- Ba$_5$Mg$_2$Zn (#55): DFT-r2SCAN E$_{form}$ -0.05 eV per atom